[rev-vdW-DF2] ThCd2 in P6/mmm, (10-11) surface, 15.9 Å film (remark: doubtful): electronic DOS in a window of about ±0.2 eV centered on the Fermi energy = 0.750 states/eV per atom
[r2SCAN meta-GGA] BaCaCuO3 in C2/m, (100) face, 12.4 Å thick film: electronic DOS in a window of about ±0.2 eV centered on the Fermi energy = 0.113 states/eV per atom